Simulation summary

Q: What does r2SCAN give for La3LuSc2O9 [P3m1] (biaxially strained by -2% in the (0001) plane)?
A: The conduction-band effective mass is 1.74 m0.

Task: estimate the MS2 result for a freestanding sheet of MgI2 (magnesium diiodide).
Answer: conduction-band effective mass 0.40 m0

Task: estimate the TASK result for ilmenite-type zinc tin trioxide (under uniaxial strain of -2% in the [0001] direction).
Answer: conduction-band effective mass 0.26 m0

Q: What does LAK give for ScInAlN3 [P3m1] (under uniaxial strain of -2.4% in the [0001] direction)?
A: The conduction-band effective mass is 0.33 m0.

Task: estimate the r2SCAN result for Sr2SiGeH12 [R-3m] (biaxially strained by +1.2% in the (0001) plane).
Answer: conduction-band effective mass 0.32 m0

Task: estimate the r2SCAN result for Au2HfSe3 [C2/m].
Answer: conduction-band effective mass 0.54 m0

Task: estimate the LDA result for Al8P5As3 [Pm] (remark: doubtful).
Answer: conduction-band effective mass 0.31 m0

When BaSnO3 (cubic perovskite, Pm-3m) is measured, the electron mass is 0.36 m_e (film, 7.6e+20 carriers per cm³, degenerate n-type, raised by nonparabolicity).
Task: estimate the PBEsol result for BaSnO3 (barium metastannate) [R-3] (under 10 GPa).
Answer: conduction-band effective mass 0.36 m0

Q: What does rVV10 give for LaScH2I4 [C2/m] (remark: doubtful)?
A: The conduction-band effective mass is 1.92 m0.

Q: What does rev-vdW-DF2 give for C12H6N2O2S2 [P21/c] (under 4 GPa)?
A: The conduction-band effective mass is 1.90 m0.

Q: What does v2-sregTM give for BaMg2Hg3O6 [C2/m] (remark: doubtful)?
A: The conduction-band effective mass is 0.71 m0.

Q: What does HSE06 give for CdBr3 [C2]?
A: The conduction-band effective mass is 1.03 m0.

Task: estimate the EV93 result for Na2H4InO4Cl [P4/nmm].
Answer: conduction-band effective mass 0.52 m0

Task: estimate the PBEsol result for Pb3SnTi2O9 [P4/mmm] (under 1.5 GPa).
Answer: conduction-band effective mass 0.68 m0

Task: estimate the rev-vdW-DF2 result for S (elemental sulfur) [P3221] (biaxially strained by +1.5% in the (11-20) plane) (remark: doubtful: it relaxed to a cell whose proportions differ from the given one's by over 8%).
Answer: conduction-band effective mass 0.56 m0

Q: What does r2SCAN give for BeHgZn2Se4 [R3m] (+2% uniaxial strain along [0001])?
A: The conduction-band effective mass is 0.10 m0.

Task: estimate the rev-vdW-DF2 result for orthorhombic stannous selenide [Pnma] (under uniaxial strain of +0.75% in the [001] direction).
Answer: conduction-band effective mass 0.16 m0

Q: What does r2SCAN give for Cs2NiBrCl5 [I4mm] (biaxially strained by +1.2% in the (001) plane) (remark: doubtful)?
A: The conduction-band effective mass is 1.10 m0.

Task: estimate the mTASK result for Mg5TeSe4 [Immm].
Answer: conduction-band effective mass 0.35 m0

Task: estimate the GLLB-SC result for cubic perovskite strontium tin oxide (biaxially strained by -1.5% in the (111) plane).
Answer: conduction-band effective mass 0.26 m0

Task: estimate the r2SCAN result for K2HgSiTe4 [P42/mcm] (P-42m atomic arrangement with 0% mixed pairs) (remark: doubtful: the gap is so narrow that the bands may be inverted).
Answer: conduction-band effective mass 0.19 m0

Task: estimate the PBEsol result for MgCdZnHgTe4 [Pmm2] (-1% uniaxial strain along [010]).
Answer: conduction-band effective mass 0.07 m0

Task: estimate the r2SCAN result for Ca2LaNbO6 [P21/c] (under uniaxial strain of -0.5% in the [001] direction).
Answer: conduction-band effective mass 1.17 m0

Task: estimate the PBEsol result for LaSO [Cmce] (-1.2% biaxial strain in the (010) plane).
Answer: conduction-band effective mass 0.63 m0